Calculated properties

crystal	system	method	remark	result
clean W(110)	reaction [C2H3O2]* + Hf(OtBu)4 → OtBu* + [C2H3O2]Hf(OtBu)3* (Hf(OtBu)4 = tetrakis(tert-butoxo)hafnium) at a full inhibitor layer of acetic acid (bound by AcOH → C2H3O2* + ½ H2; 7.4 per nm²), 1.48 nm² supercell	optB88-vdW//r²SCAN+rVV10	not checked against measurements; a surface atom is drawn up, over an unknown barrier; from a constrained structure, not a true saddle	transition-state energy (relative to the separated reactants) 7.20 eV; activation barrier (from the adsorbed state) 8.22 eV
amorphous Si₃N₄ with 4.3 NH₂ and 4.3 NH per 100 Å² of surface	reaction N-H* + MoCl5 → N-MoCl4* + HCl at a full inhibitor layer of octylphosphonic acid (bound by OctPO3H2 + NH2* → PC8H18O3* + NH3; 4.3 per nm²), 1.16 nm² supercell	r²SCAN+rVV10	not checked against measurements; from a constrained structure, not a true saddle; its edge-sharing tetrahedra may be unusually reactive; one patch of a glass that a learned potential made; other bonds change too; the slab has a lower form	transition-state energy (relative to the separated reactants) 4.09 eV; activation barrier (from the adsorbed state) 4.63 eV; shift of the transition-state energy by the inhibitor (inhibited less uninhibited surface, each at its best site) 5.08 eV
amorphous SiO2 with 4.1 OH per nm²	reaction O-H* + Ru(EtCp)2 → O-Ru(EtCp)* + EtCpH (Ru(EtCp)2 = bis(ethylcyclopentadienyl)ruthenium) at a full inhibitor layer of hexamethyldisilazane (bound by SiMe3(NHSiMe3) + H* → SiC3H9* + SiC3H11N; 2.8 per nm²), less one molecule per cell,, 1.45 nm² cell	r²SCAN+rVV10	not checked against measurements; one patch of a glass that a learned potential made; the slab has a lower form	transition-state energy (relative to the separated reactants) 1.54 eV; activation barrier (from the adsorbed state) 2.28 eV; reaction energy (from the separated reactants to the adsorbed products) 0.74 eV; reaction energy (from the separated reactants to the separated products) 2.03 eV
clean Ru(0001)	reaction MoO2Cl2 → MoOCl2* + O* at a full inhibitor layer of acetylacetone (enol) (bound by Hacac → C5H7O2* + ½ H2; 2.5 per nm²), 1.57 nm² supercell	r²SCAN+rVV10	not checked against measurements; the inhibitors move aside, over an unknown barrier	transition-state energy (relative to the separated reactants) -0.48 eV; activation barrier (from the adsorbed state) 0.72 eV; shift of the transition-state energy by the inhibitor (inhibited less uninhibited surface, each at its best site) 2.59 eV; reaction energy (from the separated reactants to the adsorbed products) -0.87 eV
amorphous Al2O3 with 7.2 OH per nm²	reaction O-H* + MoO2Cl2 → O-MoO2Cl* + HCl at a full inhibitor layer of HCOOH (bound by HCOOH + OH* → CHO2* + H2O; 4.5 per nm²), less one molecule per cell,, 1.11 nm² cell	HSE06-D3(BJ)//r²SCAN+rVV10	not checked against measurements; an unconfirmed saddle; one patch of a glass that a learned potential made; the slab has a lower form	transition-state energy (relative to the separated reactants) 0.24 eV; activation barrier (from the adsorbed state) 1.19 eV
amorphous HfO₂ film surface with an areal OH density of 6.7/nm²	reaction O-H* + Ru(EtCp)2 → O-Ru(EtCp)* + EtCpH (Ru(EtCp)2 = bis(ethylcyclopentadienyl)ruthenium), 1.19 nm² supercell	optB88-vdW//r²SCAN+rVV10	r2SCAN+rVV10 missed its lab check on barriers; one patch of a glass that a learned potential made	transition-state energy (relative to the separated reactants) 0.40 eV